DFT results

According to RPBE, AgBCsPd$_{14}$S$_2$ [P3, trigonal] (remark: on (0001)) has an areal double-layer capacitance C$_{dl}$ from DFT-RPBE of 10.4 μF/cm² and a DFT-RPBE potential of zero charge (pzc) of -1.66 V.
At the r2SCAN+rVV10 level, Lu$_2$Mg$_2$Si$_2$Te [R$\bar{3}$m, rhombohedral] shows a compression modulus of 65 GPa.
At the LAK level, Na3Sr24Ca46P47 [P31m] shows a formation enthalpy of -1.3 eV atom⁻¹.
At the r²SCAN level, Ge$_2$MoNb$_2$ [P4/mbm, tetragonal] shows a V/N of 16 Å3/atom.
At the r²SCAN level, NiPd$_2$Ti [P4/mmm, tetragonal] shows a magnetic moment of 0.0 μ_B/atom.
At the r²SCAN level, GaH$_2$TcTh [P6$_3$/mmc, hexagonal] shows a calculated band-gap energy of 0.0 eV.
According to r²SCAN, Mn$_2$N$_9$Ti$_7$ [Fm$\bar{3}$m, cubic] has a shear modulus of 156 GPa and a modulus of elasticity in tension of 387 GPa.
According to r²SCAN, Ba$_3$S$_3$SeSn [R3m, rhombohedral] has a shear modulus of 17 GPa and a modulus of elasticity in tension of 43 GPa.
At the r2SCAN+U level, GeO$_{32}$VW$_7$Y$_7$ [P1, triclinic] shows a shear modulus of 70 GPa and a modulus of elasticity in tension of 182 GPa.
At the r2SCAN+U level, BaSr11Fe8O24 [P4mm] shows a shear modulus of 59 GPa and a modulus of elasticity in tension of 153 GPa.
At the r2SCAN+rVV10 level, Li7BiTe2 [I4/mmm] shows a compression modulus of 28 GPa.
At the r²SCAN level, MoN$_2$Zn [P6$_3$mc, hexagonal] (elements: metals) shows a ΔE for the lowest-energy site swap of two unlike atoms of 5.84 eV.